We ran r2SCAN meta-GGA on Lu_Sc in AlB2-type B2Sc (1 of 18 replaced) and found that its lattice constant a is 3.148 Å, its lattice constant c is 3.536 Å, its mean distance from the doped site to its 12 nearest neighbours is 2.554 Å and its change in volume per atom is 0.606 %.
We ran DFT-LDA on As substituting for Cd in Ag2CdSiS4 (Pmn21) (1 in 4) and found that its net spin moment of the cell is 1 μB and its largest spin moment on one atom is 0.550 μB.
We ran r2SCAN meta-GGA on the (100) surface of Mg2Cd3STe4 (Imm2) (9.0 Å film) and found that its calculated smallest direct gap is 2.424 eV.
When Cu_Ni in Al3Ni2Sc (P6_3/mmc) (1 of 16 replaced) is calculated with r2SCAN meta-GGA, the lattice constant a is 4.045 Å, the lattice constant c is 12.50 Å, the mean distance from the doped site to its 7 nearest neighbours is 2.519 Å and the change in volume per atom is 0.341 %.
When a (110) slab of N5Nb3Ti2 (I4/mmm) (8.6 Å slab) is calculated with DFT-LDA (remark: doubtful: it includes the strain energy of another functional's geometry), the surface energy is 1.77 J/m2.
We ran DFT (PBEsol) on Sn_Mg (next to 4 In and 8 Mg) in ordered Mg3In0.5Al0.5 (P4/mmm) (1 of 24 replaced) and found that its density of states within about 0.4 eV of the Fermi level is 0.419 states/eV per atom.
We ran PET-OMat-S (machine-learned potential) on YMnC2 (P63/mmc) and found that its elastic constant C44 is 133.9 GPa, its Poisson's ratio (Hill average) is 0.173, its longitudinal speed of sound in a polycrystal is 6.657 km/s, its transverse speed of sound in a polycrystal is 4.184 km/s and its elastic Debye temperature is 604.0 K.
We ran DFT (PBEsol) on HfNbZn2 (P4/mmm) and found that its density of states within about 0.4 eV of the Fermi level is 0.644 states/eV per atom.
When a (110) slab of AlIr2SbTa2 (I-42d) (8.6 Å slab) is calculated with r²SCAN+D3(BJ)-ATM, the work function is 4.39 eV.
When Co_Ni in NiS6Ti3 (P-31c) (1 of 4 replaced) is calculated with DFT (PBEsol), the density of states within about 0.4 eV of the Fermi level is 0.440 states/eV per atom.
When the (10-10) surface of GaSiO3 (P-31m) (8.1 Å film) is calculated with HSE06 hybrid DFT, the mean distance to the nearest neighbour is 1.727 Å, the distance between the film's outermost nuclei is 7.300 Å and the shortest distance between two atoms is 1.608 Å.
When KHI2 (I4/mcm) is calculated with HSE06 hybrid DFT, the calculated smallest direct gap is 4.699 eV.